DFT results

Within r2SCAN, BaSc2In2O (space group P4/mmm) is found to have a formation energy of -1.27 eV per atom.
Zr2O2SeS (space group P21) was studied in r2SCAN+rVV10, where its net magnetic moment equals 0.00 μB per atom.
LiSbO3 (space group R-3) was studied in r2SCAN+rVV10, where its formation energy equals -1.87 eV per atom.
Within HSE06, Ca6HfO8 (space group Fmmm) is found to have a formation energy of -3.12 eV per atom.